Simulation summary

compound	case	method	isotropic ¹⁷O hyperfine coupling a [MHz]	axial ¹⁷O hyperfine coupling b (A∥ = a + 2b) [MHz]	quadrupole coupling eQVzz/h of ¹⁷O [MHz]	net spin on the atom (in its Voronoi cell) [electrons]
monoclinic HfO2	Al_{Hf}–Nb_{Hf}, charge -1, spin 1/2, about C1 symmetry, nucleus: O with 2 Hf at 2.04 to 2.11 Å and 1 Nb at 2.06 Å, 2.06 Å from the atom with the most spin	DD-PBE0 on HSE06 geometries	0.81	-3.01	-1.44	0.028